According to r2SCAN, Ca2Pd4Sn3As (P-4m2) has a bulk elastic modulus of 86 GPa.
According to r2SCAN+rVV10 shifted to the HSE06 gap, TlNbOCl4 (Pbca) has an index of refraction along a at a wavelength of 589 nm of 2.07, a nb(589 nm) of 2.33 and a refractive index for 589 nm light polarised parallel to the c-axis of 2.23.
At the r2SCAN level, FeNi2 (Cmcm) shows a volume-normalized absorption cross section of a small nanosphere in water (400–700 nm) of 12 μm²/μm³ and a volume-normalized absorption cross section of a small nanosphere in water (700–1350 nm) of 4.8 μm²/μm³.
According to r2SCAN, wurtzite-stannite Ag2ZnSiS4 has a stiffness matrix element C44 of 15.6 GPa, a stiffness matrix element C55 of 18.5 GPa and a stiffness matrix element C66 of 15.9 GPa.
At the r2SCAN+U level, BaCa2CuF8 (P-1) shows a magnetic moment of 0.00 μ_B/atom.
According to r2SCAN, La2RuAl3 (R-3m) has a number of electrons in occupied 5d states per La atom of 2.3, an EF-referenced center of mass of the occupied La 5d partial DOS of -2.11 eV, a number of electrons in occupied 4f states per La atom of 0.2, an EF-referenced center of mass of the occupied La 4f partial DOS of -1.24 eV, a number of electrons in occupied 4d states per Ru atom of 7.4 and an EF-referenced center of mass of the occupied Ru 4d partial DOS of -1.67 eV.
At the r2SCAN level, Ti2MoFe5B2 (P4/mbm) shows a worst-axis ρ0λ of 130 ×10⁻¹⁶ Ω m².
At the r2SCAN level, Ti6RhGa (Amm2) shows an average QTAIM charge of Ti of 0.70 e, an average QTAIM charge of Rh of -2.52 e and an average QTAIM charge of Ga of -1.69 e.
According to r2SCAN, YRh2Zn3 (P6/mmm) has a stiffness matrix element C11 of 173 GPa, a stiffness matrix element C12 of 99.6 GPa, a stiffness matrix element C13 of 102 GPa, a stiffness matrix element C33 of 248 GPa and a stiffness matrix element C44 of 57.2 GPa.
According to r2SCAN+U shifted to the HSE06 gap, Na7Fe3O8 (P-1) has a direct absorption onset at α = 1 μm⁻¹ of 3.98 eV, a theoretical offset of the absorption onset above the band gap of 0.29 eV, a direct absorption onset at α = 10 μm⁻¹ of 4.48 eV, an α_dir(589 nm) of 0.00 per μm and a maximum theoretical PV efficiency for a 0.5-micrometer-thick absorber (direct absorption only) of 0.2 %.
At the r2SCAN+rVV10 level, In12Bi3Sb (P4/mmm) shows a volume-normalized absorption cross section of a small nanosphere in water (400–700 nm) of 7.2 μm²/μm³ and a volume-normalized absorption cross section of a small nanosphere in water (700–1350 nm) of 1.5 μm²/μm³.
At the r2SCAN+SOC level, Y2CuP2O (C2/m) shows a spin-splitting energy ΔE (VB) of 0.00 meV, a linear-in-k valence-band spin-splitting parameter of 0.00 eV Å, a spin-splitting energy ΔE (CB) of 0.00 meV and a conduction band spin splitting parameter αc of 0.00 eV Å.